| Crystal | Symmetry | Case | Functional | Remark | Result | experiment |
|---|---|---|---|---|---|---|
| cubic TiS2 | Fd-3m | - | HSE06 | - | theoretical band gap 0.3 eV | TiS2 (CdI2 type, P-3m1): band gap = 0.3 eV (single crystal) |
| (110)-oriented NbVMn2 surface | P4/mmm | 4.1-Å-thick slab | PBEsol | doubtful | surface energy 2.8 J/m² | - |
| Ag6Al | R-3 | - | WC | - | density of states within about 0.4 eV of the Fermi level 0.288 states/eV per atom | - |
| (101)-oriented VO2 surface | I4/m | 8.1-Å-thick slab | r²SCAN | - | theoretical band gap 0.0 eV | bulk VO2 (phase not stated): optical gap = 0.6 eV (semiconducting low-temperature phase, approximate, gradual absorption edge, optical absorption) |
| (001)-oriented SrSnF6 surface | Fm-3m | 13.1-Å-thick slab | SevenNet-l3i5 (machine-learned potential) | - | surface energy 0.3 J/m² | - |
| Cr2Co5Ir | I4/mmm | - | PBEsol | doubtful | net moment 0.1 μB per atom | - |
| ThBrCl | P21/m | - | r2SCAN+D3(BJ) | - | mean spacing of the layers 7.353 Å | - |
| Fe10Si | - | (100) film, about 10 Å thick, with Ru for the outermost Fe | PBEsol | - | net moment 2.0 μB per atom | - |
| TiRuO3 | R-3 | v_Ru^{0}, relative to the pure elements, supercell of 40 atoms | PBEsol | - | defect formation energy -1.7 eV | - |
| CoPtGe4 | R-3m | (11-20) surface, 6.1 Å film | HSE06 | doubtful: it includes the strain energy of another functional's geometry | surface energy 1.1 J/m² | - |
| (010)-oriented FeCo6Ga5 surface | Cmmm | 12.1-Å-thick slab | PBEsol | - | work function 4.9 eV | - |
| Mg2B | P-3m1 | - | rev-vdW-DF2 | - | density of states within about 0.4 eV of the Fermi level 0.274 states/eV per atom | - |
| HfPt6Al | P4/mmm | - | LDA (VWN) | - | density of states within about 0.4 eV of the Fermi level 0.478 states/eV per atom | - |
| MgIn2HfO6 | R3 | neutral Mg-on-In antisite (site 1 of 2), 40-atom cell, from the pure elements | SevenNet-0 (machine-learned potential) | - | defect formation energy -1.1 eV | - |
| Pt2Al | I4/mmm | O_i^{0}, 27-atom host supercell | HSE06 | - | density of states within about 0.4 eV of the Fermi level 0.271 states/eV per atom | - |
| ordered LaRuIrAs1.5P0.5 | C2 | - | MACE-MPA-0 (machine-learned potential) | doubtful: it relaxed to a cell whose proportions differ from the given one's by over 8% | energy of formation -0.8 eV per atom | - |